amorphous Si0.9Ba0.1O1.38N0.35 on GaN / r2SCAN (remark: a learned potential made the glass) / insulator density: 2.746 g/cm³ / insulator's optical permittivity: 2.503
a-Zr0.6Al0.4O1.8 in contact with Ge / r2SCAN (remark: a learned potential made the glass; this method failed its lab check) / insulator density: 4.509 g/cm³ / insulator's optical permittivity: 3.832
amorphous Ta0.8Dy0.2O1.97N0.22 on 4H-SiC / r2SCAN (remark: a learned potential made the glass) / insulator density: 7.496 g/cm³ / insulator's optical permittivity: 4.238
a-Ga0.8Y0.2O1.5 in contact with GaN / r2SCAN (remark: a learned potential made the glass) / insulator density: 5.031 g/cm³ / insulator's optical permittivity: 3.454
a-Sm0.8Nb0.2O1.7 in contact with GaN / r2SCAN (remark: a learned potential made the glass) / insulator density: 6.681 g/cm³ / insulator's optical permittivity: 4.161
amorphous Mg0.9Hf0.1O0.67N0.29 on GaN / r2SCAN (remark: a learned potential made the glass) / insulator density: 3.838 g/cm³ / insulator's optical permittivity: 3.735
a-Be0.5Hf0.5O1.29N0.14 in contact with 4H-SiC / r2SCAN (remark: a learned potential made the glass) / insulator density: 7.208 g/cm³ / insulator's optical permittivity: 3.934
a-Sc0.6La0.4O1.5 in contact with 4H-SiC / r2SCAN (remark: a learned potential made the glass) / insulator density: 4.844 g/cm³ / insulator's optical permittivity: 4.187
a-GaScO3 in contact with WSe2 monolayer / r2SCAN (remark: a learned potential made the glass; this method failed its lab check) / insulator density: 4.234 g/cm³ / insulator's optical permittivity: 3.668
amorphous Zr0.6Sn0.4O2 on 3C-SiC / r2SCAN (remark: a learned potential made the glass; this method failed its lab check) / insulator density: 5.477 g/cm³ / insulator's optical permittivity: 4.143
a-TbO1.29N0.14 in contact with Si3Ge / r2SCAN (remark: a learned potential made the glass; this method failed its lab check) / insulator density: 7.722 g/cm³ / insulator's optical permittivity: 4.111
a-AlGaO3 in contact with GaN / r2SCAN (remark: a learned potential made the glass) / insulator density: 3.887 g/cm³ / insulator's optical permittivity: 2.937